At the r²SCAN+rVV10 level, the (2-1-11) surface of Tl6Se2S (space group P-3) (remark: perhaps lowered by a distortion) shows an E<sub>surf</sub> of 0.34 J m-2.